{"formula": "Ga2NiRh4Y", "sg": "P4/mmm, tetragonal", "case": "neutral Rh-on-Ni antisite, 32 atoms per supercell, pure elements as reference", "xc": "r2SCAN+rVV10", "remark": "doubtful: it includes the strain energy of another functional's geometry", "formation enthalpy [eV]": 0.65}
{"formula": "PdIrSi", "sg": "F-43m, cubic", "case": "neutral Ir-on-Si antisite, 48 atoms per supercell, pure elements as reference", "xc": "hybrid DFT (HSE06)", "remark": "doubtful: it includes the strain energy of another functional's geometry", "formation enthalpy [eV]": 4.94}